Simulation summary

- zinc germanium dinitride [P2_1/c, No. 14], (100) surface, terminated by Zn over N, from the bulk band edges: r2SCAN meta-GGA ionization energy 5.58 eV
- H3KO8S2 [P2_1/c, No. 14], (001) surface, terminated by H over O (out of KO2), half a plane of S2O2, 2 O, H, O, H, O, O, S, KO (out of KO2) and H, from the bulk band edges: r2SCAN meta-GGA ionization energy 7.37 eV
- C10H14N2O8P2Zn2 [P2_1/c, No. 14], (10-2) surface, terminated by H over O, PO (out of CPO), Zn (out of ZnH) and 2 O, from the bulk band edges: r²SCAN+rVV10 ionization energy 7.51 eV
- gadolinium digermanate [C2/m, No. 12], (110) surface, terminated by 2 O over Gd, from the bulk band edges: r2SCAN meta-GGA ionization energy 7.01 eV